First-principles data

Compound & Space group & System & observed & Method & Result \\
\hline
CuMg₂InS₄ & Pmn2₁ & temperature: 300 & - & r2SCAN & r2SCAN BTE lattice thermal conductivity along c at room temperature 6.39 W/(m·K); relative increase in r²SCAN κ_lat at room temperature on removing phonon-isotope scattering 0.76 % \\
Mo₅Ge₃ & I4/mcm & (101) face & - & PBEsol & surface energy per unit area 2.0 J/m² \\
Ba₂VN₃ & Cmce & - & - & r2SCAN & atomic volume 18 Å^3/atom \\
Fe₅(PO₄)₄ & P1̄ & - & - & PBEsol+U, on the structure from r2SCAN+U & ε_∞ 3.82 \\
C40 CrSi₂ & - & - & band gap = 0.35 eV (C40, single crystal) & HSE06 & theoretical VBM–CBM gap 1.4 eV \\
MnWO4 & P2/c & - & - & Boltzmann equation in r2SCAN+U & wave-like tunneling fraction of the lattice thermal conductivity at room temperature from the Boltzmann transport equation with r2SCAN+U 5.00 %; mean relative phonon linewidth at room temperature (BTE, r2SCAN+U) 1.90 % \\
In₄PbBi₃ & I4/mcm & (111) face & - & r2SCAN+rVV10 & workfunction 4.1 eV \\
Hf₃PSe₃ & Pm3̄m & - & - & r2SCAN+rVV10 & G-modulus 69 GPa; Young's modulus 173 GPa \\
Ti₂NbZn & I4/mmm & (101) face & - & r2SCAN+rVV10 & workfunction 3.9 eV \\
MoIrSi & Pnma & - & - & r2SCAN & G-modulus 136 GPa; Young's modulus 350 GPa \\
AgMg₂GaTe₄ & I4̄2m & (110) face & - & r2SCAN+rVV10 & surface energy per unit area 0.4 J/m² \\
ordered CaSe₀.₇₅S₀.₂₅ & R3m & - & - & r2SCAN+rVV10 & largest principal value of the r2SCAN BTE lattice thermal conductivity tensor at room temperature 4.99 W/(m·K) \\
B3 BeTe & - & - & band gap = 2.8 eV (indirect) & HSE06 & theoretical VBM–CBM gap 2.7 eV \\
Sb₂S₃ & R3̄m & (0001) face & - & r2SCAN+rVV10 & ionization potential (IP) 5.9 eV \\
Li₂BaGeTe₄ & I4̄2m & - & - & Boltzmann equation in r2SCAN & coherence fraction κ_C/(κ_P + κ_C) at room temperature from r2SCAN BTE calculations 4.56 %; max-to-min anisotropy ratio of the phonon thermal conductivity at room temperature from r²SCAN BTE calculations 1.32; smallest principal value of the lattice thermal conductivity tensor at room temperature calculated with the r²SCAN functional 1.37 W/(m·K); average phonon broadening relative to mode frequency at room temperature from the BTE with the r2SCAN functional 2.55 %; isotropic average of the lattice thermal conductivity tensor at room temperature (Boltzmann transport, r2SCAN meta-GGA) 1.67 W/(m·K) \\
CdSiAsP & Cc & - & - & r2SCAN+rVV10 & ρ 4.59 g cm⁻³; signed distance to the hull of all other phases (positive above) 3 meV atom⁻¹; E_coh per atom 3.42 eV per atom \\
SrCuScTe₃ & Cmcm & - & - & Boltzmann equation in r2SCAN+rVV10 & coherence fraction κ_C/(κ_P + κ_C) at room temperature from r2SCAN BTE calculations 9.44 %; max-to-min anisotropy ratio of the phonon thermal conductivity at room temperature from r²SCAN BTE calculations 2.61; lowest directional κ_L at room temperature (r2SCAN, phonon BTE) 1.06 W/(m·K); average phonon broadening relative to mode frequency at room temperature from the BTE with the r2SCAN functional 2.91 %; isotropic average of the lattice thermal conductivity tensor at room temperature (Boltzmann transport, r2SCAN meta-GGA) 1.70 W/(m·K) \\
Ti₃Co₅B₂ & P4/mbm & - & - & r2SCAN & ρ 7.06 g cm⁻³; signed distance to the hull of all other phases (positive above) 15 meV atom⁻¹; electronic density of states at the Fermi level N(E_F) 0.37 per eV per atom \\
Hf4TaN4 & I4/m & - & - & r2SCAN & ρ 14.04 g cm⁻³; signed distance to the hull of all other phases (positive above) 74 meV atom⁻¹; E_coh per atom 7.47 eV per atom; electronic density of states at the Fermi level N(E_F) 0.27 per eV per atom \\
V8Sn & I4/mmm & (210) surface & - & r2SCAN+rVV10 & workfunction 4.2 eV \\
BaLaGa₃O₇ & Cmm2 & - & - & strained cells' levels (r2SCAN, without spin-orbit coupling) & conduction-band deformation potential 2.4 eV \\
Ba₂Al₃Si & Pmm2 & - & - & r2SCAN & lowest principal value of ρ_e-ph at room temperature from r2SCAN with any correction for spin-orbit interaction 73.51 micro-ohm cm \\
Sc₃BSb & Pm3̄m & - & - & r2SCAN & theoretical VBM–CBM gap 0.0 eV \\
GaSCl & Pca2₁ & - & - & r2SCAN+rVV10 & atomic volume 24 Å^3/atom \\